First-principles data

Ni at the Al position (Ni_Al) in AlN (charge 0, spin 3/2, about C3v symmetry, nucleus: N with 4 Al at 1.89 to 1.90 Å, 4.78 Å from the atom with the most spin, mean of 9 alike) was studied in r2SCAN on HSE06 geometries, where its C_Q(¹⁴N) equals -0.03 MHz and its net spin within the atom's Voronoi cell equals 0.011 electrons.